Computed values

Co2LiPd7V2 [P4/mmm, No. 123]
functional: DFT (PBEsol)
ρ: 10.08 g/cm³
energy relative to competing phases: 59 meV per atom
density of states at the Fermi energy: 0.70 per eV per atom

Ca2O6PdZr [P2_1/c, No. 14]
functional: r2SCAN meta-GGA
ρ: 5.13 g/cm³
energy relative to competing phases: 17 meV per atom
atomization energy per atom: 5.73 eV/atom

Co2Pt3 [P-3m1, No. 164]
functional: r2SCAN meta-GGA
ρ: 16.82 g/cm³
energy relative to competing phases: 73 meV per atom
atomization energy per atom: 5.37 eV/atom
density of states at the Fermi energy: 0.87 per eV per atom

O6Ru2Ti [P2_1/c, No. 14]
functional: r2SCAN meta-GGA
ρ: 6.13 g/cm³
energy relative to competing phases: 12 meV per atom
atomization energy per atom: 5.71 eV/atom
density of states at the Fermi energy: 0.29 per eV per atom

S5TaTi2 [P-1, No. 2]
functional: r2SCAN+rVV10
ρ: 4.97 g/cm³
energy relative to competing phases: 49 meV per atom
atomization energy per atom: 5.66 eV/atom
density of states at the Fermi energy: 0.46 per eV per atom

Ag3NiPd6Se8 [P1]
functional: r2SCAN meta-GGA
ρ: 8.06 g/cm³
energy relative to competing phases: 36 meV per atom
atomization energy per atom: 3.52 eV/atom
density of states at the Fermi energy: 0.28 per eV per atom

AlCrN5Sc3 [P3m1, No. 156]
functional: r2SCAN meta-GGA
ρ: 4.41 g/cm³
energy relative to competing phases: 40 meV per atom
atomization energy per atom: 6.08 eV/atom
density of states at the Fermi energy: 0.05 per eV per atom

MnCrF7 [C2221]
functional: r2SCAN+U+rVV10
ρ: 4.04 g/cm³
energy relative to competing phases: 34 meV per atom

Y2C3Sb [C2/m]
functional: r2SCAN+rVV10
ρ: 5.15 g/cm³
energy relative to competing phases: 97 meV per atom
atomization energy per atom: 6.35 eV/atom
density of states at the Fermi energy: 0.24 per eV per atom

O5Y4 [P-43m, No. 215]
functional: r2SCAN meta-GGA
ρ: 4.78 g/cm³
energy relative to competing phases: 260 meV per atom
atomization energy per atom: 6.73 eV/atom
density of states at the Fermi energy: 0.35 per eV per atom

Ba2GaLaS5 [Pnma, No. 62]
functional: r2SCAN meta-GGA
ρ: 4.36 g/cm³
atomization energy per atom: 4.87 eV/atom

MnSi2 [Cmce]
functional: r2SCAN meta-GGA
ρ: 4.73 g/cm³
energy relative to competing phases: 22 meV per atom
atomization energy per atom: 4.40 eV/atom
density of states at the Fermi energy: 0.09 per eV per atom
measured: MnSi2 (tetragonal): density 5.24 g/cm³

AuCrSnTe5 [Pm]
functional: r2SCAN+rVV10
ρ: 7.21 g/cm³
energy relative to competing phases: 19 meV per atom
atomization energy per atom: 3.18 eV/atom
density of states at the Fermi energy: 0.16 per eV per atom

Cu2Ni2O5 [C2/m, No. 12]
functional: r2SCAN+U
ρ: 6.16 g/cm³
energy relative to competing phases: 42 meV per atom

Ta4Ge [P21/c]
functional: r2SCAN meta-GGA
ρ: 14.98 g/cm³
energy relative to competing phases: 121 meV per atom
atomization energy per atom: 7.28 eV/atom
density of states at the Fermi energy: 0.60 per eV per atom

Si5Y [Pm, No. 6]
functional: r2SCAN meta-GGA
ρ: 3.10 g/cm³
energy relative to competing phases: 49 meV per atom
atomization energy per atom: 4.85 eV/atom
density of states at the Fermi energy: 0.17 per eV per atom

Ga2GeMgO6 [R3, No. 146]
functional: r2SCAN meta-GGA
ρ: 5.73 g/cm³

BeGeLi2O4 [I-4, No. 82]
functional: r2SCAN+rVV10
ρ: 3.59 g/cm³
energy relative to competing phases: 17 meV per atom
atomization energy per atom: 5.21 eV/atom

tribarium tungstate [Fm-3m, No. 225]
functional: r2SCAN meta-GGA
ρ: 6.62 g/cm³
energy relative to competing phases: 106 meV per atom
atomization energy per atom: 5.95 eV/atom

AsF3MnPt2 [P-1, No. 2]
functional: r2SCAN+rVV10
ρ: 8.89 g/cm³
energy relative to competing phases: 82 meV per atom
atomization energy per atom: 4.75 eV/atom
density of states at the Fermi energy: 0.18 per eV per atom

Ho2O4Sr [Pnma, No. 62]
functional: r2SCAN+rVV10
ρ: 8.05 g/cm³
energy relative to competing phases: -24 meV per atom

MnNb3P4 [Pnnm, No. 58]
functional: r2SCAN+rVV10
ρ: 5.99 g/cm³
energy relative to competing phases: 99 meV per atom
atomization energy per atom: 5.64 eV/atom
density of states at the Fermi energy: 0.42 per eV per atom

Mn3MoN4 [Pmn2_1, No. 31]
functional: r2SCAN meta-GGA
ρ: 5.27 g/cm³
energy relative to competing phases: 32 meV per atom
atomization energy per atom: 4.89 eV/atom

2H α-In2Se3 [P63mc]
functional: r2SCAN+rVV10
ρ: 5.64 g/cm³
energy relative to competing phases: -26 meV per atom
atomization energy per atom: 3.36 eV/atom
measured: In2Se3 (P63/mmc): density 5.67 g/cm³; In2Se3 (phase not stated): cohesive energy 3.05 eV per atom (heats of formation)

AgMoO5Sc [Cccm, No. 66]
functional: r2SCAN meta-GGA
ρ: 4.05 g/cm³
energy relative to competing phases: 45 meV per atom
atomization energy per atom: 5.63 eV/atom

Rb2KZrSeClF4 [P4mm]
functional: r2SCAN meta-GGA
ρ: 3.17 g/cm³
energy relative to competing phases: 29 meV per atom
atomization energy per atom: 4.49 eV/atom

BiLaPd [P6_3mc, No. 186]
functional: r2SCAN meta-GGA
ρ: 9.51 g/cm³
energy relative to competing phases: 55 meV per atom
atomization energy per atom: 4.49 eV/atom
density of states at the Fermi energy: 0.07 per eV per atom

CdFe2S4 [P-3m1, No. 164]
functional: r2SCAN+rVV10
ρ: 4.00 g/cm³
energy relative to competing phases: 116 meV per atom
atomization energy per atom: 3.86 eV/atom

FGe2S4 [P2, No. 3]
functional: r2SCAN+rVV10
ρ: 3.11 g/cm³
energy relative to competing phases: 20 meV per atom
atomization energy per atom: 3.79 eV/atom

ReC [P-6m2]
functional: r2SCAN meta-GGA
ρ: 16.49 g/cm³
atomization energy per atom: 7.39 eV/atom
density of states at the Fermi energy: 0.362 per eV per atom

GeH11N30ReSi17 [P1, No. 1]
functional: r2SCAN meta-GGA
ρ: 3.14 g/cm³
atomization energy per atom: 5.22 eV/atom

V2SiO6 [Pnma]
functional: r2SCAN+U
ρ: 3.96 g/cm³
energy relative to competing phases: 27 meV per atom